1. gas-phase reaction TeF2 → TeF + F: a collision-limit estimate on PBE0-D3(BJ) (remark: not checked against measurements; spin-orbit coupling is treated only roughly) upper bound on log10(k∞/s⁻¹) at 200 °C -22.3, upper bound on log10(k∞/s⁻¹) at 300 °C -15.6, upper bound on log10(k∞/s⁻¹) at 400 °C -10.9
2. gas-phase reaction Sn(triaz)2 → Sn(triaz) + triaz, triaz: 1,3-diisopropyltriazenido: a collision-limit estimate on r2SCAN-D4//PBE0-D3(BJ) (remark: not checked against measurements) upper bound on log10(k∞/s⁻¹) at 200 °C -7.0, upper bound on log10(k∞/s⁻¹) at 300 °C -2.0, upper bound on log10(k∞/s⁻¹) at 400 °C 1.6
3. gas-phase reaction MoF3(OH)2 → MoF2(OH)2 + F: a collision-limit estimate on ωB97M(2)//PBE0-D3(BJ) (remark: not checked against measurements) upper bound on log10(k∞/s⁻¹) at 200 °C -30.0, upper bound on log10(k∞/s⁻¹) at 300 °C -21.7, upper bound on log10(k∞/s⁻¹) at 400 °C -15.9
4. gas-phase reaction WCl2(NH2)4 → WCl(NH2)4 + Cl: a collision-limit estimate on r2SCAN-D4//PBE0-D3(BJ) (remark: not checked against measurements) upper bound on log10(k∞/s⁻¹) at 200 °C -11.4, upper bound on log10(k∞/s⁻¹) at 300 °C -6.3, upper bound on log10(k∞/s⁻¹) at 400 °C -2.8